Calculated properties

Formula & Space group & Method & Remark & Net moment [μB/atom] \\
\hline
CrO$_{6}$U & P4$_{2}$/m, no. 84 & r2SCAN+U & - & 0.00 \\
Chevrel phase EuMo$_{6}$S$_{8}$ & - & DFT (PBE) & - & 0.43 \\
S$_{3}$ScY & Pnma, no. 62 & HSEsol & - & 0.00 \\
LiMo$_{2}$O$_{8}$Sb & C2/c, no. 15 & DFT (r2SCAN) & - & 0.00 \\
BeIrLu & I4$_{1}$md, no. 109 & DFT (r2SCAN) & - & 0.00 \\
VMnFe4Si2 & P4/mmm & DFT (r2SCAN) & - & 0.00 \\
CaFe$_{2}$O$_{6}$Si & C2, no. 5 & r2SCAN+U & - & 0.00 \\
UZrPN2 & P3m1 & DFT (r2SCAN) & the magnetic order is undecided & 0.00 \\